DFT results

According to r2SCAN, the recoil ejection of SiH3 from the surface of Si(110), with one H on each top Si atom, then modified (added H: 3.2 per nm²) (kick along the outward normal to the group SiH3 as a whole, which has 1 Si-Si bond to the surface and whose Si lies 0.91 Å below the highest atom, 1.25 nm² cell at 0 K) (remark: this method missed its lab check on differences between elements' cohesive energies) has a frozen-atom removal energy (to take neutral SiH3 far away with every atom frozen) of 2.88 eV.

According to rev-vdW-DF2 with HSE06 band edges, a Pb dopant on a Bi site in paraguanajuatite (bismuth(III) selenide) (chemical potentials referenced to the elemental phases) (remark: not checked against measurements) has a formation energy with Fermi level in mid gap of 0.13 eV and a most stable charge with Fermi level in mid gap of -1 e.

According to LAK on r2SCAN geometries, an In atom (with a share of the trapped electrons; neighbours O at 2.09, 2.12, 2.14 and 2.60 Å; nearest metal Ga at 2.54 Å; 3.17 Å from the defect) at interstitial H (charge -1; as a hydroxyl; nearest metals Ga at 2.5 Å, In at 2.7 Å, Ga at 3.1 Å, In at 3.2 Å and Ga at 3.2 Å) in a-In-Ga-O (cation ratio In:Ga = 1:2) (remark: such values missed their lab check, which had only other elements; a learned potential made the glass; the structure isn't a minimum in HSE06; metals trap two of the electrons, and in HSE06 such forms are almost never as stable as charge +1; includes a lasting rearrangement of the glass) has a quadrupole coupling C_Q of ¹¹⁵In of 299 MHz and a field-gradient asymmetry η of 0.57.

At the r2SCAN ΔSCF on HSE06 geometries level, an Al atom (bonded to 5 O at 1.74 to 2.03 Å; 3.1 Å from the defect's centre; 0.9 Å into the amorphous Al2O3 from the interface) at an O vacancy with added H (charge +1; 0.5 Å into the amorphous HfO2 from the interface) in a stack of amorphous HfO2 on an amorphous Al2O3 substrate (remark: atoms' shifts narrowly missed their lab check; one small model of the interface; includes a wider rearrangement of the stack; atoms move off their sites; the frozen core made Al's shifts 12% off in test molecules) shows a core-level Al 2p binding-energy shift (relative to the same atom without the defect) of 0.22 eV.

According to r2SCAN, C on Si's site next to N on C's site in 4H-SiC (P63mc) (4H polytype, charge -1, on the Si site with 4 C at 1.88 to 1.89 Å and the C site with 4 Si at 1.88 to 1.90 Å) (remark: such values missed their lab check; the frozen core may make Si's shifts 10 to 20% too large) has an initial-state Si 2p binding-energy shift from the perfect crystal (mean over 3 atoms 2.5 Å from the defect's centre) of -0.10 eV and an initial-state Si 2p binding-energy shift from the perfect crystal (mean over 3 atoms 3.6 Å from the defect's centre) of -0.58 eV.

According to r2SCAN, GaSb (F-43m) at a substitutional P doping level of 5.5×10²⁰ cm⁻³ (Sb-site dopant fraction x = 3.12%) (periodically repeated neutral impurities, r2SCAN+rVV10 lattice of the pure host) (remark: not checked against measurements) has a calculated change in the band gap from the dopants' lattice strain alone of 0.079 eV.

According to TASK on r2SCAN+rVV10 geometries, silicon-doped γ-InSe, R3m, with Si substituting for 2% of the In atoms (3.4×10²⁰ /cm³) (bulk, supercell with neutral dopants, site next to 3 Se and 1 In in the lower (−z) half-layer, fixed undoped r2SCAN+rVV10 lattice, Wyckoff site symmetry 3m, spin-orbit coupling omitted) (remark: not checked against measurements; another form is close in energy, and other methods may prefer it) has a Fermi level above the conduction band edge (undoped host with as many electrons in rigid bands) of 0.629 eV and a density of states at the Fermi level (undoped host with as many electrons in rigid bands) of 2.5e+21 per eV per cm³.

At the harmonic transition-state theory on rev-vdW-DF2 level, AlCl(ads) → Al(ads) + Cl(ads) on Ni2Al3(10-11) (Al termination) (remark: this method missed its lab check on barriers; the saddle has no imaginary mode on a rigid slab) shows a log10 of the forward rate constant in s⁻¹ (200 °C) of 8.2, a log10 of the forward rate constant in s⁻¹ (300 °C) of 8.9, a log10 of the forward rate constant in s⁻¹ (400 °C) of 9.4, a log10 of the backward rate constant in s⁻¹ (300 °C, per site at unit coverages) of 6.4 and a log10 of the reaction probability per collision from the gas (300 °C) of 0.0.

According to HSE06+D3(BJ), an O vacancy near the interface of a-HfO2 on ML WSe2 (5.2 Å from interface 1 in a-HfO2, coordinated by 4 Hf) (remark: one site in one model) has a net spin moment (charge state +1) of 1 μB, a shortest distance across the vacancy, Hf-Hf (charge state +1) of 3.35 Å and a largest Hirshfeld spin of one atom, on Hf (charge state +1) of 0.26 μB.

At the PBE0-D3(BJ)//ωB97X-D3(BJ) level, the gas-phase dissociative ionization e⁻ + SeCl(NHtBu) → SeCl⁺ + NHtBu + 2 e⁻ (remark: not checked against measurements) shows a thermochemical threshold energy at 0 K of 11.80 eV.

At the HSE06 ΔSCF on r2SCAN geometries level, an In atom (with a share of the trapped electrons; neighbours O at 2.09, 2.22, 2.30 and 2.34 Å; nearest metal In at 2.80 Å; 4.23 Å from the defect) at interstitial H (charge -1; as a hydroxyl; nearest metals In at 2.5 Å, In at 2.5 Å, In at 2.6 Å, In at 2.8 Å and Ga at 3.0 Å) in a-In-Ga-O (cation ratio In:Ga = 1:1) (remark: not checked against measurements; a learned potential made the glass; metals trap two of the electrons, and in HSE06 such forms are almost never as stable as charge +1; includes a lasting rearrangement of the glass; without the cell's charged background, about 0.2 eV higher per unit of positive charge) shows a core-level In 3d binding-energy shift (relative to its element's mean in the defect-free film) of 0.04 eV.

At the r2SCAN level, an O atom (bonded to 1 In and 2 Ga; 3.90 Å from the defect) at an O vacancy (charge 0; the missing O was bonded to 2 In and 2 Ga; nearest metals In at 1.9 Å, Ga at 1.9 Å, Ga at 2.4 Å, In at 2.4 Å and In at 3.6 Å) in a-InGaZnO (In:Ga:Zn = 2:3:1) (remark: such values missed their lab check; a learned potential made the glass) shows a quadrupole coupling C_Q of ¹⁷O of 5.75 MHz and a field-gradient asymmetry η of 0.68.

At the PBEsol on HSE06 geometries level, a Ru dopant on a Ga site in cubic gallium(III) phosphide (charge -1, spin 1, about C3v symmetry, nucleus: P with 4 Ga at 2.35 to 2.37 Å, 5.95 Å from the atom with the most spin, mean of 6 alike) (remark: the ground state is unsure) shows a net spin on the atom (in its Voronoi cell) of 0.026 electrons.

At the r2SCAN on r2SCAN+rVV10 geometries level, intact adsorbed AlMe2(OiPr) on fluorine-terminated (101) surface of α-cristobalite SiO2 with 4.9 F atoms/nm² (θ = 0.61 nm⁻²) shows a shift of the vacuum level by the adsorbate (relative to the adsorbate-free surface) of -0.87 eV.

At the HSE06 + transition-state theory with r2SCAN prefactors level, V_O in amorphous In-Zn-O (In:Zn = 1:2 at. ratio) (sample-averaged) (remark: a learned potential made the glass; not checked against measurements) shows a log10 of the defect's diffusivity in cm²/s (at 100 °C, Fermi level at the conduction band minimum, with trapping at charge 0) of -17.9 and a log10 of the defect's diffusivity in cm²/s (at 200 °C, Fermi level at the conduction band minimum, with trapping at charge 0) of -14.4.

At the r2SCAN with HSE06 band edges level, Ar at an interstitial site in zircon-type hafnium orthosilicate (remark: the carriers may be the host's own; a lower state may be missing; the guest may have taken a host atom's site; such peaks were too low in GaN) shows an emission peak if radiative (electron capture at charge +2) of 1.40 eV.

At the HSE06 level, substitutional Sb on the S site in freestanding 1T-PtS2 monolayer (remark: the spin is unsure; such sites, shapes and spins missed their lab check) shows a net spin moment (charge +1) of 2 μB.

At the LAK with a full core hole on r2SCAN geometries level, an O atom (neighbours Zn at 1.94 Å (which has 3 O), Zn at 1.98 Å (4 O), Zn at 2.05 Å (4 O), Zn at 2.25 Å (3 O); 2.91 Å from the defect) at an O vacancy (charge 0; the missing O was bonded to 1 In and 3 Zn; nearest metals Zn at 1.5 Å, Zn at 2.0 Å, Zn at 2.4 Å, In at 2.5 Å and Zn at 3.1 Å) in a-In-Zn-O (cation ratio In:Zn = 1:5) (broadened by 1 eV, energy scale aligned to the experimental peak of ZnO) (remark: such values missed their lab check; a learned potential made the glass) shows an onset of the O K-edge absorption (where the cross-section reaches 0.25 Mb) of 531.34 eV, a centroid of the O K-edge absorption (over 528 to 548 eV) of 538.16 eV, a peak energy of the O K-edge absorption (1st of 2 peaks) of 534.6 eV and a peak energy of the O K-edge absorption (2nd of 2 peaks) of 537.8 eV.

At the RPBE ΔSCF on r2SCAN+rVV10 geometries level, a surface Si atom (bonded to 4 Ni and Si, and to Si of the adsorbate; 0.2 Å above the adsorbate-free surface's top heavy atom; one of 2 alike) beside intact adsorbed SiF2 on NiSi(010) (clean surface, Pnma indexing, b = shortest axis) (θ = 0.89 nm⁻²) (remark: its lab check passed, but had no case like this; the thin slab distorts; the surface is metastable, as it has a lower form; at best metastable, as a reacted form is lower) shows a core-level Si 2p3/2 binding energy (from the Fermi level, calibrated to one measured line) of 99.13 eV and a core-level Si 2p3/2 binding-energy shift (relative to the substrate's own line) of -0.55 eV.

At the PBEsol level, the band of the bend of SiH bonded to two Cl and Ge (the higher in wavenumber of 2 such; one mode per cell) at the reacting site after the step SiH2Cl2(g) → SiHCl2* + H* (at the two atoms of one dimer (bare Ge and bare Ge)) on clean Ge(001)-(2×1) surface (2.6 nm² supercell) (remark: not checked against measurements; the product may have lower forms; rough, from few k-points) shows an infrared intensity (per cell, summed over both in-plane directions) of 43 km/mol.

According to HSE06, a C dopant on an O site adjacent to a Sn dopant on a Hf site in monoclinic hafnia (charge -1, spin 1/2, on the O site with 4 Hf at a mean 2.20 Å, about C1 symmetry, nucleus: Sn with 5 O at 2.05 to 2.34 Å and 1 C at 2.06 Å, part of the defect, 2.06 Å from the atom with the most spin) (remark: this charge is never the stable one; the isotropic part lacks core polarization) has a principal ¹¹⁹Sn hyperfine value (smallest in size) of 611 MHz, a principal ¹¹⁹Sn hyperfine value (middle in size) of 629 MHz and a principal ¹¹⁹Sn hyperfine value (largest in size) of 644 MHz.

According to r2SCAN+rVV10, the reaction Hf-O + NH3 → Hf-NH2 + H-O of one molecule with one Hf-O bond in Hf2Si2O5N2 in non-crystalline form (at one 2.24 Å bond picked for a low transition state, with the attacked Hf bonded to 6 O, and the leaving O to 1 Si and 2 Hf at angles of 98° and 142° to the bond, at the transition state) (remark: a learned potential made the glass; other bonds change too) has an imaginary wavenumber with the rest of the glass held still of 424 cm-1, a distance from the attacked Hf to the leaving O of 2.91 Å, a distance from the attacked Hf to the molecule's N of 2.64 Å, a distance from the molecule's N to the transferred H of 1.35 Å and a distance from the leaving O to the transferred H of 1.15 Å.

At the r2SCAN with semicore states level, an O atom (bonded to 2 Ga and 2 Zn at 1.88 to 2.26 Å) in a-Ga-Zn-O (cation ratio Ga:Zn = 1:1) (defect-free, melt-quenched sample 5) (remark: such values missed their lab check; a learned potential made the glass) shows a quadrupole coupling C_Q of ¹⁷O of 4.16 MHz.

At the r2SCAN-D4/SMD//B3LYP-D4 level, the reaction Si(CH3)(NH2)2-NHSiH3 + HO2⁻ (aq, Si-N cleavage, anion O-O bond kept, SiCN cluster model) (microsolvated by 3 extra waters, 1 mol/L etchant, associative route) (remark: this method missed its lab check) shows a Gibbs energy of the reactant complex relative to the separated reactants (25 °C) of 6.1 kJ/mol, a Gibbs energy of the first transition state relative to the separated reactants (Si-O forms, 25 °C) of 38.3 kJ/mol, a Gibbs energy of the first intermediate relative to the separated reactants (adduct, 25 °C) of 35.0 kJ/mol, a Gibbs energy of the second transition state relative to the separated reactants (H transfer, 25 °C) of 53.7 kJ/mol, a Gibbs energy of the second intermediate relative to the separated reactants (adduct, 25 °C) of 56.3 kJ/mol and a Gibbs energy of the product complex relative to the separated reactants (25 °C) of -24.4 kJ/mol.

At the r2SCAN with a full core hole level, an O atom (of a hydroxyl; neighbours In at 2.26 Å (which has 5 O), In at 2.27 Å (6 O), In at 2.37 Å (6 O); H at 0.978 Å; 0.98 Å from the defect) at interstitial H (charge +1; as a hydroxyl; nearest metals In at 2.6 Å, In at 2.7 Å, In at 2.7 Å, In at 2.8 Å and In at 2.9 Å) in a-In-Zn-O (cation ratio In:Zn = 1:1) (remark: such values missed their lab check; a learned potential made the glass) shows a shift of the onset of the O K-edge absorption (relative to the same atom without the defect) of 2.27 eV and a shift of the centroid of the O K-edge absorption (relative to the same atom without the defect) of 0.88 eV.

According to HSE06, a W dopant on a Ga site in IGZO (InGaZnO4) (P2/m) (Ga and Zn ordered in rows, charge +1, spin 1, about Cs symmetry, nucleus: Ga with 5 O at 1.86 to 2.17 Å, 3.36 Å from the atom with the most spin, mean of 2 alike) has a net spin on the atom (in its Voronoi cell) of 0.003 electrons, a net s spin on the atom (in its PAW sphere) of 0.001 electrons and a net p spin on the atom (in its PAW sphere) of 0.001 electrons.

According to LC-ωPBE-D3(BJ)/SMD//B3LYP-D4 with no outer waters, the aqueous conversion of [SiO2(C6H5O3)(OH)]²⁻ (tetrahedral, singlet, ligand bound by 1 phenolic O) to [Si(C6H5O3)(OH)5]²⁻ (octahedral, singlet, ligand bound by 1 phenolic O) (balanced by liquid water; ligand, in any protonation state: maltolate) (remark: not checked against measurements) has a standard Gibbs energy change at 25 °C of 31.1 kJ/mol.

At the PBEsol level, randomly placed Ge atoms on Ir sites in Ir (Fm-3m) (5.8 per 100 lattice sites) shows a density of 21.8 g/cm³ and a volume change from the perfect crystal with as many sites (uncertain by 0.5 points or more) of 0.2 %.

At the r2SCAN level, an O atom (bonded to 1 In and 3 Ga; 2.94 Å from the defect) at an O vacancy holding one H (charge -1; as H on metal; the missing O was bonded to 1 In and 2 Ga; nearest metals In at 1.8 Å, Ga at 1.8 Å, Ga at 2.4 Å, Ga at 3.2 Å and Ga at 3.3 Å) in a-InGaZnO (In:Ga:Zn = 1:4:1) (remark: such values missed their lab check; a learned potential made the glass; metals trap two of the electrons, and in HSE06 such forms are almost never as stable as charge +1) shows a quadrupole coupling C_Q of ¹⁷O of 3.90 MHz and a field-gradient asymmetry η of 0.36.

According to ωB97M-V/SMD//B3LYP-D4, Si–Si bond oxidation by H2O2 in the presence of HCl in water (SiH2(OH)-SiH3 cluster model of Si) (microsolvated by 3 additional waters, 1 M etchant with its components preassociated, oxidation via a stepwise route) (remark: this method missed its lab check) has an electronic energy of the reactant complex relative to the separated reactants of -36.4 kJ/mol, an electronic energy of the first transition state relative to the separated reactants (Si-O forms and H transfer) of -1.0 kJ/mol, an electronic energy of the first intermediate relative to the separated reactants (adduct) of -13.3 kJ/mol, an electronic energy of the second transition state relative to the separated reactants (H transfer) of -4.5 kJ/mol, an electronic energy of the second intermediate relative to the separated reactants (adduct) of -8.3 kJ/mol and an electronic energy of the third transition state relative to the separated reactants (2 Si-O bonds form, Si-Si breaks, O-O breaks and H transfer) of 48.0 kJ/mol.

According to ωB97X-D3(BJ), gaseous InI has a dipole moment of 3.19 D.

At the HSE06 on r2SCAN geometries level, an O atom (bonded to 4 In; 2.93 Å from the defect) at an O vacancy with one H 2.1 Å away (charge -1; as H on metal; the missing O was bonded to 1 In and 3 Zn; the metals nearest to the vacant site are Zn at 1.6 Å, Zn at 1.9 Å, In at 2.0 Å, Zn at 2.7 Å and Zn at 3.3 Å) in a-InGaZnO (In:Ga:Zn = 3:1:1) (remark: such values missed their lab check; a learned potential made the glass; it may ionize in a larger cell; metals trap two of the electrons, and in HSE06 such forms are almost never as stable as charge +1) shows a quadrupole coupling C_Q of ¹⁷O of 1.90 MHz.